Within r2SCAN+rVV10, a free-standing (001) film of 6 cation layers cut from polar orthorhombic (Pca21) Hf0.5Zr0.5O2 (polar axis c, Hf and Zr in alternate planes, with 2 × (O replaced by NH) on each face per 26 Å² cell, faces named by its polarization as cut) (remark: not checked against measurements; the film left that phase as it relaxed, and what it became depends on the search) is found to have a half the slab's total excess 2D stress along the 5.04 Å lattice vector (tensile positive) of -3.71 N/m, a half the slab's total excess 2D stress perpendicular to the 5.04 Å lattice vector (tensile positive) of 2.01 N/m and a magnitude of the excess shear stress per face along the 5.04 Å cell edge of 3.79 N/m.
a free-standing (11-20) film of 6 cation layers cut from α (corundum, R-3c) Ga2O3 (indexed on a 5.0 × 5.0 × 13.4 Å cell, with 2 H2O taken up on each face per 39 Å² cell) was studied in one-shot HSE06 on r2SCAN+rVV10 orbitals and geometries (remark: this method missed its lab check; sensitive to the arrangement of H; the k-mesh can miss a band edge), where its bulk-referenced ionization potential (average of the two surfaces) equals 7.36 eV.
the reaction cyclo[CCHCHCHCH]* → cyclo[CCCHCHCH]* + H* on Mo(111) was studied in harmonic transition-state theory on optB88-vdW//rev-vdW-DF2 (remark: the same calculation in rev-vdW-DF2 missed its lab check on barriers), where its log10 of the forward rate constant in s⁻¹ at 200 °C equals 8.9, its log10 of the forward rate constant in s⁻¹ at 300 °C equals 9.6, its log10 of the forward rate constant in s⁻¹ at 400 °C equals 10.1 and its log10(k_rev/s⁻¹) at 300 °C, per site at unit coverages equals 2.9.
The reaction N-H* + MoOCl4 → N-MoOCl3* + HCl on amorphous Si₂N₂O (1.7 NH₂/nm², 3.4 OH/nm², 3.4 NH/nm²) (1.18 nm² supercell, gas pressure 10 Pa) was studied in transition-state theory on HSE06-D3(BJ)//r2SCAN+rVV10 (remark: r2SCAN+rVV10 missed its lab check on sticking probabilities; a lower path may exist; its edge-sharing tetrahedra may be unusually reactive; one patch of a glass that a learned potential made; other bonds change too; the slab has a lower form; with estimated vibrations), where its log10 of the net rate per site in s⁻¹ at 150 °C, ignoring competing reactions equals 0.7, its log10 of the net rate per site in s⁻¹ at 250 °C, ignoring competing reactions equals 0.8, its log10 of the net rate per site in s⁻¹ at 350 °C, ignoring competing reactions equals 0.5 and its log10 of the net rate per site in s⁻¹ at 450 °C, ignoring competing reactions equals 0.2.
A defect pair of a Zn vacancy defect and a W substitutional on In in IGZO (space group P2/m) (cation-ordered supercell, global-minimum configuration found per charge state) was studied in HSE06 (remark: the supercell may bias an open shell's anisotropy; not checked against measurements), where its lowest principal value of the force dipole tensor at defect charge q = 0 (positive when it dilates the crystal) equals -6.2 eV, its second-largest principal component of the elastic dipole tensor for charge state 0 (positive if the defect expands the lattice) equals -4.1 eV and its highest principal component of the elastic dipole tensor, P_max (charge state 0, positive for expansion of the host) equals 1.1 eV.
zinc blende AlN with Y on 33.3% of the cation sites (stress-free, one quasi-random Al32Y16N48 cell) was studied in PBEsol (remark: not checked against measurements), where its energy relative to the wurtzite phase equals 95.7 meV per formula unit.
Within r2SCAN+rVV10, layered hexagonal AlN doped with 8.33 cat% In, held flat (on a wurtzite-phase (0001) template at +1% epitaxial strain, single quasirandom Al₄₄In₄N₄₈ supercell) is found to have a mean Bader charge on Al atoms of 2.52 e, a mean Bader charge on In atoms of 1.65 e and a mean Bader charge on N atoms of -2.45 e.
Within r2SCAN on r2SCAN+rVV10 geometries, intact adsorbed InMe3 on α-quartz SiO2(0001) with 9.7 geminal silanols per nm² (coverage 0.70 per nm²) is found to have a vacuum-level shift upon adsorption (vs. the adsorbate-free surface) of 0.01 eV.
Within r2SCAN, copper (space group Fm3̄m) (fully relaxed (001)[110] shear deformation) is found to have a minimum eigenvalue of the acoustic tensor at 10.5% shear strain of 6.9 GPa and a minimum eigenvalue of the acoustic tensor at 14% shear strain of -1.5 GPa.
Within RPBE + dilute-defect thermodynamics, an Al vacancy defect in Al₄Ca (space group I4/mmm) (aluminum site at Wyckoff position 4e) (remark: not checked against measurements) is found to have an effective defect formation energy in the stoichiometric compound at low temperature of 0.56 eV.
Within rev-vdW-DF2, SiF on Co/Si-terminated CoSi₂(110) is found to have a minimum bond length from adsorbed-species silicon to surface cobalt of 2.53 Å, a minimum Si-Si bond length between adsorbate and surface of 2.59 Å and a F–Si bond length in the adsorbate of 1.62 Å.
gaseous SiH3(NSi2H6) (name: trisilylamine (TSA)) was studied in binary-encounter-Bethe (BEB) theory on Hartree-Fock orbitals with an ωB97M-V threshold (remark: not checked against measurements), where its Maxwellian-averaged ionization rate coefficient at an electron temperature of 2 eV equals 2.6e-16 m³/s, its Maxwellian-averaged ionization rate coefficient at an electron temperature of 3 eV equals 2.4e-15 m³/s, its Maxwellian-averaged ionization rate coefficient at an electron temperature of 5 eV equals 1.8e-14 m³/s and its Maxwellian-averaged ionization rate coefficient at an electron temperature of 10 eV equals 9.7e-14 m³/s.
the aqueous cleavage of the Si-C bond of Si(OH)3-CH2NH2 (a cluster model of a low-k film, as made or after a plasma) by OH⁻ (3 additional explicit water molecules, 1 M etchant, associative mechanism) was studied in ωB97M-V/SMD//B3LYP-D4 (remark: this method missed its lab check), where its Gibbs energy change ΔG for forming the prereaction complex from the separated reactants at 25 °C equals -10.3 kJ/mol, its free energy of the Si–O bond-forming transition state TS1 relative to the isolated reactants at 25 °C equals 68.6 kJ/mol, its ΔG(INT) vs. separated reactants (adduct, 25 °C) equals 42.3 kJ/mol, its Gibbs free energy of TS2 (Si–C bond cleavage with H transfer) relative to the separated reactants at 25 °C equals 90.1 kJ/mol and its Gibbs free energy of the product complex relative to the separated reactants at 25 °C equals -123.4 kJ/mol.
Within PBE0-D3(BJ), gaseous Ba(OiPr)2 is found to have a magnitude of the dipole moment of 5.69 D, an energy of the highest occupied molecular orbital of -6.20 eV, a theoretical ΔE_HOMO-LUMO of 5.06 eV, an E_ZPVE of 506.6 kJ/mol, a S°_298 of 505 J/(mol K) and a harmonic frequency of the mode with the highest IR intensity of 1192 1/cm.
A C atom (bonded to 3 H and C; one of 3 alike) of gaseous (tert-butylimido)tris(dimethylamido)tantalum (Ta(NtBu)(NMe2)3) (isolated molecule) was studied in HSE06 ΔSCF on r2SCAN+rVV10 geometries (remark: its lab check passed, but lacked some of these elements), where its C 1s ionization potential (IP, relative to vacuum, aligned to one experimental line) equals 289.79 eV and its C 1s chemical shift referenced to the carbon atom bonded to 4 H in the free CH₄ molecule equals -1.05 eV.
Within transition-state theory on rev-vdW-DF2//r2SCAN+rVV10, the reaction Hf(MeCp)2Me(OMe) → Hf(MeCp)2(OMe)* + Me* (Hf(MeCp)2Me(OMe) = methoxo(methyl)bis(methylcyclopentadienyl)hafnium) on a-TiO₂ with an OH site density of 4.1 sites/nm² (1.46 nm² supercell, gas pressure 10 Pa) (remark: this method missed its lab check on sticking probabilities; a lower path may exist; one patch of a glass that a learned potential made; the product can fall back, so it assumes a further step that takes 1 s; the saddle covers only part of the step; with estimated vibrations) is found to have a log10 of the net rate per site in s⁻¹ at 150 °C, ignoring competing reactions of -4.3, a log10 of the net rate per site in s⁻¹ at 250 °C, ignoring competing reactions of -7.0, a log10 of the net rate per site in s⁻¹ at 350 °C, ignoring competing reactions of -8.7 and a log10 of the net rate per site in s⁻¹ at 450 °C, ignoring competing reactions of -10.0.
Within r2SCAN+rVV10//rev-vdW-DF2, the reaction Ni(Me-amd)2(g) + 2 SiH3N(CH3)2(g) → NiSi2(s) + 2 HMe-amd(g) + 2 CH3NCH2(g) + 3 H2(g) (HMe-amd: N,N'-dimethylacetamidine, Me-amd: N,N'-dimethylacetamidinate) (remark: this method missed its lab check, putting depositions too far uphill) is found to have an electronic contribution to the reaction energy of 0.44 eV, a ΔG at 200 °C with each gas at 1 bar of -2.22 eV, a ΔG at 300 °C with each gas at 1 bar of -2.72 eV and a ΔG at 400 °C with each gas at 1 bar of -3.22 eV.
Within r2SCAN, the rutile SnO₂ (201)[010] symmetric tilt grain boundary (remark: from thin grains and few k-points, so it can be tenths of an eV off; the two grains' band edges are offset, which narrows the gap; may depend on the cell's size) is found to have an E_HOMO − E_VBM,bulk of -0.02 eV and a lowest unoccupied level minus the bulk CBM of -0.18 eV.
A Zn interstitial defect in wurtzite aluminum nitride (space group P6₃mc) (isotropic average, with 1e20 neutral defects per cm³) was studied in PBEsol (partly with r2SCAN force constants) + T-matrix and Boltzmann transport (remark: the same calculation in r2SCAN missed its lab check), where its lattice thermal conductivity at 300 K with defect scattering from force-constant changes only (defect mass neglected) equals 150 W/m·K.
Within transition-state theory on rev-vdW-DF2//r2SCAN+rVV10, the reaction SbH3(g) → SbH2* + H* (dissociative adsorption) at neighbouring atoms of two dimers in one row (bare Si and bare Si) on clean Si(001)-2×1 (2.36 nm² cell) (remark: r2SCAN+rVV10 missed its lab check on barriers; a state with two lone dangling bonds may have a lower, spin-polarized form) is found to have a log10 r (r in s⁻¹ per free site), from the gas phase at 1 Torr and 800 °C of 4.3 and a log10 r (r in s⁻¹ per free site), from the gas phase at 1 Torr and 1000 °C of 4.0.
Within LDA on r2SCAN+rVV10 geometries, the 180° DW on (101̄0) in wurtzite-type Al₀.₅₀₀Sc₀.₅₀₀N (inversion boundary IDB* with zigzag structure, one sample of random alloy disorder on 216 sites) (remark: not checked against measurements) is found to have a domain-wall energy of 127 mJ/m² and a mean DW migration barrier, planar wall, per step of 126 mJ/m².
Within r2SCAN+rVV10, the reaction Si-O + HCl → Si-Cl + H-O of one molecule with one Si-O bond in low-k organosilicate glass (SiCOH) with a 1:3 CH3:Si ratio (Si₃₀C₁₀O₅₅H₃₀ supercell) (in the product structure for one 1.62 Å bond of the attacked SiO4 unit, selected for low transition-state energy, the leaving O bridging 2 Si at an angle of 122°) (remark: the glass is a bond-switching model) is found to have a partial charge of the attacked silicon from Bader analysis of 3.18 e, a leaving O Bader charge of -1.45 e, a Bader charge of the chlorine from the molecule of -0.75 e and an atoms-in-molecules (AIM) net charge of the transferred hydrogen of 0.64 e.
Within r2SCAN, migration of the Ti interstitial in CuAu-type In₀.₅Ga₀.₅As (an ordered alloy, path: the lowest for long-range travel within one plane, charge +2) (remark: a rival form or path lies close; not checked against measurements) is found to have a lowest principal value of the migration dipole tensor, P_saddle − ⟨P_ground⟩ with the ground state averaged over its orientations (positive when it dilates the lattice) of 3.8 eV, an intermediate principal value of the saddle-point elastic dipole tensor relative to the orientation-averaged ground state (positive = expansive) of 4.1 eV and a max. principal value of the migration dipole tensor, transition state minus orientational average of the ground state (> 0 for expansion) of 6.8 eV.
An O atom (bonded to C) of intact adsorbed CO on Ir(111)-(2×2) with 0.25 ML of O in fcc sites (adsorbed at an areal density of 0.98/nm²) was studied in r2SCAN ΔSCF on r2SCAN+rVV10 geometries (remark: not checked against measurements), where its BE(O 1s) + Φ(adsorbate-free surface) − BE(O 1s, O bonded to C in CO gas) equals -4.83 eV, its O 1s BE shift, initial-state part (adsorbate-free surface WF added, reference: O bonded to C in gas-phase CO) equals -0.18 eV and its electronic relaxation part of the work-function-corrected oxygen 1s XPS shift vs. O attached to C in CO vapour (Φ of the adsorbate-free surface added) equals -4.65 eV.
Within r2SCAN-D4//ωB97X-D3(BJ), the gas-phase dissociative ionization e⁻ + PtF → Pt + F⁺ + 2 e⁻ (remark: not checked against measurements; a ground state's spin is unsure) is found to have a thermochemical onset at 0 K of 21.13 eV.
Within ωB97M-V//ωB97X-D3(BJ), the dissociation of an isolated CF₃CH₂I molecule into CF₃CH₂ and I⁻ upon capture of a free electron (parent molecule: 1,1,1-trifluoro-2-iodoethane) (remark: not checked against measurements) is found to have a thermochemical onset at 0 K of -0.66 eV.
Within rev-vdW-DF2//r2SCAN+rVV10, the reaction O-H* + Mo(NMe2)4 → O-Mo(NMe2)3* + HNMe2 (Mo(NMe2)4 = tetrakis(dimethylamido)molybdenum) on Cu₂O(100) surface bearing 5.6 bridging OH groups per nm², representing the native oxide of copper (lateral cell area: 1.43 nm²) (remark: r2SCAN+rVV10 missed its lab check on barriers) is found to have a reaction barrier from the adsorbed state of 0.38 eV and an apparent activation energy relative to the separated reactants of -0.50 eV.
the gas-phase dissociative electron attachment e⁻ + LaH2(OH) → LaH(OH) + H⁻ was studied in B2GP-PLYP-D3(BJ)//ωB97X-D3(BJ) (remark: not checked against measurements), where its thermochemical onset at 0 K equals 2.23 eV.
An O atom (neighbours Zn at 1.84 Å (which has 4 O), Zn at 1.96 Å (4 O), Zn at 2.00 Å (5 O), In at 2.54 Å (5 O)) in a-In-Zn-O (cation ratio In:Zn = 1:5) (non-defective cell, melt-quench realization 2) was studied in r2SCAN (remark: not checked against measurements; a learned potential made the glass), where its O 1s binding energy shift without final-state effects, relative to the O average in the defect-free film equals -0.28 eV.
W(NtBu)2(NMe2)2 adsorbed on hydroxylated α-Al2O3(0001), with 15.3 bridging OH per nm² (molecular adsorbate, areal density 0.73 nm⁻²) was studied in r2SCAN+rVV10, where its Bader charge on the adsorbate (net, positive for electron loss) equals 0.00 e and its VL shift upon adsorption equals -0.09 eV.
Within r2SCAN+rVV10, the reaction Ge2H6(g) → GeH3* + GeH3* (dissociative adsorption; GeH3 goes to the Si atom and GeH3 to the Sn atom) at the two atoms of one dimer (bare Si and bare Sn) on otherwise H-terminated Si(001)-(2×1) (2.36 nm² slab cell) (remark: not checked against measurements) is found to have a reactant adsorption energy (negative if bound) of -0.63 eV and an E_rxn (product vs. separated reactants) of -2.19 eV.
gaseous ZnH(OSiMe3) (name: hydrido(trimethylsiloxo)zinc) was studied in ωB97X-D3(BJ), where its stockholder (Hirshfeld) charge on Zn equals 0.51 e, its Hirshfeld charge of the lone H atom attached to the central Zn atom equals -0.14 e and its Hirshfeld charge on the trimethylsiloxo ligand equals -0.37 e.